DFT results

HfNiSi2 (P4/mmm) / DFT-PBEsol / formation energy -0.52 eV/atom
ordered ZnS₀.₅Se₀.₅ (F4̄3m, no. 216) / DFT-PBEsol (remark: doubtful: it includes the strain energy of another functional's geometry) / formation energy -0.72 eV/atom
ordered Hf₀.₅Zr₀.₅O₂ (P2₁, no. 4) / MACE-MPA-0+D3(BJ) (machine-learned potential) / formation energy -3.69 eV/atom
wurtzite indium monoarsenide (P6₃mc, no. 186) / revPBE / formation energy -0.27 eV/atom; vs experiment: InAs (F-43m): formation enthalpy -58.6 kJ/mol, or -0.304 eV/atom (298 K)